Simulation summary

- polar orthorhombic (Pca21) HfO2 with Al on 6.25% of the cation sites and Ta on 6.25% of the cation sites, (001) film at 0% biaxial strain, one quasi-random Hf28Al2Ta2O64 cell: GGA-PBEsol (remark: not checked against measurements) a-axis lattice constant 5.230 Å, unit-cell dimension along the b axis 4.981 Å, lattice constant c 5.020 Å
- zinc blende Al0.75Sc0.25N with Zr on 18.8% of the cation sites and compensating vacancies on 6.25% of the cation sites, stress-free, one quasi-random Al24Sc12Zr9N48 cell: r2SCAN+rVV10 (remark: not checked against measurements) a-axis lattice constant 4.609 Å
- Al₀.₈₃Sc₀.₁₇N in the NaCl (B1) structure containing 4.17% lanthanum on the metal sites, relaxed lattice parameters and positions (zero stress), one Al₃₈Sc₈La₂N₄₈ SQS, no configurational averaging: GGA-PBEsol (remark: not checked against measurements) a-axis lattice constant 4.208 Å
- wurtzite GaN with Zn on 4.17% of the cation sites and O on 4.17% of the anion sites, stress-free, one quasi-random Ga46Zn2N46O2 cell: LDA (remark: not checked against measurements) a-axis lattice constant 3.155 Å, lattice constant c 5.143 Å
- cubic Au (Fm-3m, cubic): RPBE cell parameter a 4.198 Å [expt.: a = 4.078 Å (fcc)]
- wurtzite AlN with Ca on 16.7% of the cation sites and Ti on 16.7% of the cation sites, (0001) film at +1% biaxial strain, one quasi-random Al32Ca8Ti8N48 cell: LDA (remark: not checked against measurements) a-axis lattice constant 3.261 Å, lattice constant c 4.986 Å
- wz-Al₀.₇₅Sc₀.₂₅N with a cation-site La concentration of 8.33%, (0001) growth plane, +3% biaxial strain, disorder represented by a single quasi-random Al₃₂Sc₁₂La₄N₄₈ supercell: LDA (remark: not checked against measurements) a-axis lattice constant 3.370 Å, lattice constant c 4.836 Å
- Hf₀.₅Zr₀.₅O₂ (polar orthorhombic Pca2₁) doped with Y on 12.5% of the cation sublattice and charge-balanced by vacancies on 3.12% of O sites, (001) growth plane, -2% biaxial strain, disorder represented by a single quasi-random Hf₁₄Zr₁₄Y₄O₆₂ supercell: GGA-PBEsol (remark: not checked against measurements) a-axis lattice constant 5.141 Å, unit-cell dimension along the b axis 4.971 Å, lattice constant c 5.190 Å
- zinc blende AlN doped with 8.33% Ga on the cation sites, relaxed lattice parameters and positions (zero stress), one Al₄₄Ga₄N₄₈ SQS, no configurational averaging: r2SCAN+rVV10 a-axis lattice constant 4.375 Å
- wz-GaN with a cation-site La concentration of 8.33%, (0001) growth plane, 0% biaxial strain, disorder represented by a single quasi-random Ga₄₄La₄N₄₈ supercell: r2SCAN+rVV10 (remark: not checked against measurements) a-axis lattice constant 3.248 Å, lattice constant c 5.249 Å
- Pca2₁ ZrO₂ with Mg on 3.12% and W on 3.12% of the cation sites, relaxed lattice parameters and positions (zero stress), one Zr₃₀MgWO₆₄ SQS, no configurational averaging: GGA-PBEsol (remark: not checked against measurements) a-axis lattice constant 5.251 Å, unit-cell dimension along the b axis 5.042 Å, lattice constant c 5.065 Å
- SrTiO₃ in the perovskite structure with 1 vacant Sr site and 1 vacant O site for every 4 formula units, most favorable arrangement found, cell and ions relaxed, space group P1, referred to pseudo-cubic axes a ≤ b ≤ c: r2SCAN+rVV10 (remark: not checked against measurements) a-axis lattice constant 3.795 Å, length of lattice vector b 3.949 Å, lattice parameter c 3.952 Å, cell volume divided by the number of formula units 59.22 Å3, average inter-octahedral bond angle at the shared anions 159.9 degrees, largest deviation of α, β or γ from 90° 0.3 degrees
- gamma-TiAl (P4/mmm, tetragonal): RPBE cell parameter a 2.846 Å, lattice parameter c 4.106 Å [expt.: TiAl (tetragonal P4/mmm): a = 2.831, c = 4.067 Å (phase in multiphase Ta-doped Ti-Al alloy, XRD Rietveld refinement)]
- orthorhombic Pca2_1 Hf₀.₅Zr₀.₅O₂ doped with Si on 3.12% of the cation sites, with uncompensated vacancies on 1.56% of the O sites, relaxed lattice parameters and positions (zero stress), one Zr₁₆Hf₁₅SiO₆₃ SQS, no configurational averaging: r2SCAN+rVV10 (remark: not checked against measurements) a-axis lattice constant 5.257 Å, unit-cell dimension along the b axis 5.029 Å, lattice constant c 5.070 Å
- Mg/Zr co-doped rocksalt AlN with 25% Mg and 25% Zr on the cation sites, relaxed lattice parameters and positions (zero stress), one Al₂₄Mg₁₂Zr₁₂N₄₈ SQS, no configurational averaging: r2SCAN+rVV10 (remark: not checked against measurements) a-axis lattice constant 4.292 Å
- rutile TiO2 with 1 Mg for Ti and 2 F for O in 8 formula units, lowest arrangement found, stress-free, space group C2/m, the ideal rutile cell's axes a ≤ b: LDA (remark: not checked against measurements) a-axis lattice constant 4.576 Å, length of lattice vector b 4.576 Å, lattice parameter c 2.930 Å, cell volume divided by the number of formula units 30.67 Å3, largest deviation of α, β or γ from 90° 1.2 degrees